Calculated properties

Fe5Co4 (I4/mmm) by r2SCAN + spin-orbit coupling => magnetic anisotropy constant K 0.41 MJ/m³, magnetic anisotropy ΔE 0.029 meV per magnetic atom, μ₀H_a 0.42 T, κ (magnetic hardness) 0.29, theoretical limit of the magnetic energy product (BH)_max 670 kJ/m³
La3 N4 Ta1 (Pmn2$_{1}$, No. 31) by DFT-r2SCAN => VBM-referenced center of mass of the occupied La 5d partial DOS -3.23 eV, VBM-referenced center of mass of the occupied La 4f partial DOS -2.71 eV, VBM-referenced center of mass of the occupied Ta 5d partial DOS -4.65 eV
Ca2IrCu3Ge4 (P-4m2), 193Ir Mössbauer spectrum by DFT-r2SCAN => quadrupole splitting ΔE$_{Q}$ of Ir -1.19 mm/s, Ir-site V$_{zz}$ -7.70 ×10²¹ V/m², EFG asymmetry (Ir) 0.00
K2NaNp2O7 (Cmc21) by DFT-r2SCAN => formation energy per atom -2.76 eV per atom
Au1 In3 Sc4 (P4/mmm, No. 123) by DFT-r2SCAN => Au-site V$_{zz}$ 7.56 ×10²¹ V/m², EFG asymmetry (Au) 0.00, unsigned quadrupole coupling constant (QCC) of Au 100 MHz, frequency of the uppermost Au NQR line 50.0 MHz
F8 Hg2 Sr1 (I422, No. 97) by DFT-r2SCAN => root-mean-square displacement of Sr along one axis at 0 K 0.044 Å, root-mean-square displacement of Hg along one axis at 0 K 0.038 Å, root-mean-square displacement of F along one axis at 0 K 0.074 Å
ScFeRh2 (P4/mmm) by r2SCAN + spin-orbit coupling => orbital moment per Fe atom (M ∥ c) 0.049 μB, iron orbital moment m$_{orb}$ for S ∥ a 0.060 μB
Ge2 Se1 Te1 (R3m, No. 160), $\mathrm{Se_{Te}}$ by DFT-HSE06 => (0/2-) CTL above the VBM 0.29 eV, (0/2-) CTL below the CBM 0.17 eV
C3 K1 O3 (Fddd, No. 70), positive charge carriers (holes) by HSE06 + spin-orbit coupling => Seebeck coefficient at 600 K and a carrier concentration of 1e+18 cm⁻³ 733 μV/K, Seebeck coefficient at 600 K and a carrier concentration of 1e+19 cm⁻³ 535 μV/K, Seebeck coefficient at 600 K and a carrier concentration of 1e+20 cm⁻³ 336 μV/K, Seebeck coefficient at 600 K and a carrier concentration of 1e+21 cm⁻³ 134 μV/K
LuSi/Si(111) stack, with O segregated at the interface by DFT-r2SCAN => interface energy -0.52 J/m2
F6 Fr1 Os1 (R$\bar{3}$, No. 148) by DFT-r2SCAN => Os-site V$_{zz}$ -1.55 ×10²¹ V/m², EFG asymmetry (Os) 0.00, unsigned quadrupole coupling constant (QCC) of Os 32.2 MHz, frequency of the uppermost Os NQR line 16.1 MHz
Cu1 Ni9 Rh2 (P4/mmm, No. 123) by r2SCAN + spin-orbit coupling => magnetic anisotropy constant K -0.69 MJ/m³, magnetic anisotropy ΔE -0.053 meV per magnetic atom